We ran harmonic transition-state theory on optB88-vdW//rev-vdW-DF2 on H loss from SiH₃CH₃* to form SiH₂CH₃* and H* on the Si-terminated (112) facet of tetragonal-phase WSi₂ already carrying 14.5 Si adatoms per nm² (simulation cell of 1.24 nm² in the surface plane) (remark: the same calculation in rev-vdW-DF2 missed its lab check on clean surfaces' barriers; the surface itself rearranges; the layer rearranges into a lower form than its reference; an adsorbed state may be short-lived; the search may have missed a lower arrangement of the layer) and found that its log10 of the forward rate constant in s⁻¹ at 200 °C is 7.5, its log10 of the forward rate constant in s⁻¹ at 300 °C is 8.1 and its log10 of the forward rate constant in s⁻¹ at 400 °C is 8.6. We ran harmonic transition-state theory on RPBE//rev-vdW-DF2 on splitting of chemisorbed Al(CH₂CHCH₂)I into adsorbed Al(CH₂CHCH₂) and an iodine adatom on Al-terminated NiAl(100) and found that its log10 of the forward rate constant in s⁻¹ at 200 °C is 10.8, its log10 of the forward rate constant in s⁻¹ at 300 °C is 11.0, its log10 of the forward rate constant in s⁻¹ at 400 °C is 11.2 and its log10(k_rev/s⁻¹) at 300 °C, per site at unit coverages is 8.8.